{"formula": "ZnSe (F-43m) with Al on 1.56% of the Zn sites (3.4×10²⁰ cm⁻³)", "case": "periodic array of neutral dopants, at the undoped r2SCAN lattice, no spin-orbit coupling", "xc": "r2SCAN", "remark": "the same calculation in HSE06 missed its lab check", "rigid-band blue shift of the absorption edge of the undoped host at the same electron density [eV]": 0.953, "m*_e,opt of the undoped host in the RBA at matched carrier density [m0]": 0.300, "unscreened plasma energy of the undoped host in the rigid-band approximation at the same electron concentration [eV]": 1.26}
{"formula": "Nb_Mg-doped MgZnO2 (Pmc21) at 6.25% site fraction, 1.3×10²¹ Nb/cm³", "case": "ordered alloy, periodically repeated neutral dopants, lattice constants fixed at the undoped r2SCAN values, no SOC", "xc": "LAK on r2SCAN geometries", "remark": "the same calculation in HSE06 missed its lab check", "rigid-band blue shift of the absorption edge of the undoped host at the same electron density [eV]": 1.094, "m*_e,opt of the undoped host in the RBA at matched carrier density [m0]": 0.505, "unscreened plasma energy of the undoped host in the rigid-band approximation at the same electron concentration [eV]": 1.90}
{"formula": "rutile GeO2 (P42/mnm) doped with H on 3.12% of the O sites (2.2×10²¹ cm⁻³)", "case": "periodic neutral impurities, r2SCAN lattice of the undoped host, spin-orbit coupling neglected", "xc": "HSE06 on r2SCAN geometries", "remark": "this method missed its lab check; dopant states pin the Fermi level, so the carrier count is an estimate", "rigid-band blue shift of the absorption edge of the undoped host at the same electron density [eV]": 1.148, "m*_e,opt of the undoped host in the RBA at matched carrier density [m0]": 0.413, "unscreened plasma energy of the undoped host in the rigid-band approximation at the same electron concentration [eV]": 1.71}
{"formula": "Al-substituted CdTe (F-43m, 3.12% Al occupancy on the Cd site, 4.5×10²⁰ cm⁻³)", "case": "neutral dopant repeated periodically, cell clamped at the dopant-free r2SCAN+rVV10 lattice, SO coupling ignored", "xc": "HSE06 on r2SCAN geometries", "remark": "this method missed its lab check", "rigid-band blue shift of the absorption edge of the undoped host at the same electron density [eV]": 1.142, "m*_e,opt of the undoped host in the RBA at matched carrier density [m0]": 0.342, "unscreened plasma energy of the undoped host in the rigid-band approximation at the same electron concentration [eV]": 1.35}
{"formula": "1.4×10²¹ cm⁻³ Te-doped GaAlAs2 (P-4m2 host, As-site dopant fraction 6.25%)", "case": "ordered alloy, periodically repeated neutral dopants, lattice constants fixed at the undoped r2SCAN values, no SOC", "xc": "HSE06 on r2SCAN geometries", "remark": "this method missed its lab check", "rigid-band blue shift of the absorption edge of the undoped host at the same electron density [eV]": 0.486, "m*_e,opt of the undoped host in the RBA at matched carrier density [m0]": 0.356, "unscreened plasma energy of the undoped host in the rigid-band approximation at the same electron concentration [eV]": 2.30}
{"formula": "Ce_Zn-doped MgZnO2 (Pmc21) at 12.5% site fraction, 2.6×10²¹ Ce/cm³", "case": "ordered alloy, periodically repeated neutral dopants, lattice constants fixed at the undoped r2SCAN values, no SOC", "xc": "LAK on r2SCAN geometries", "remark": "the same calculation in HSE06 missed its lab check", "rigid-band blue shift of the absorption edge of the undoped host at the same electron density [eV]": 1.577, "m*_e,opt of the undoped host in the RBA at matched carrier density [m0]": 0.596, "unscreened plasma energy of the undoped host in the rigid-band approximation at the same electron concentration [eV]": 2.47}
{"formula": "wurtzite CdSe (P63mc) with In on 2.78% of the Cd sites (4.9×10²⁰ cm⁻³)", "case": "periodic array of neutral dopants, at the undoped r2SCAN+rVV10 lattice, no spin-orbit coupling", "xc": "TASK on r2SCAN geometries", "remark": "the same calculation in HSE06 missed its lab check", "rigid-band blue shift of the absorption edge of the undoped host at the same electron density [eV]": 1.101, "m*_e,opt of the undoped host in the RBA at matched carrier density [m0]": 0.341, "unscreened plasma energy of the undoped host in the rigid-band approximation at the same electron concentration [eV]": 1.41}
{"formula": "MgZnO2 (Pmc2₁) containing 6.6×10²⁰ cm⁻³ Mo dopants on Mg sites (Mo occupancy of 3.12% of the Mg sites)", "case": "ordered alloy, periodic array of neutral dopants, at the undoped r2SCAN lattice, site symmetry 1, no spin-orbit coupling", "xc": "r2SCAN", "remark": "the same calculation in HSE06 missed its lab check; another form is close in energy, and other methods may prefer it", "rigid-band blue shift of the absorption edge of the undoped host at the same electron density [eV]": 0.760, "m*_e,opt of the undoped host in the RBA at matched carrier density [m0]": 0.439, "unscreened plasma energy of the undoped host in the rigid-band approximation at the same electron concentration [eV]": 1.44}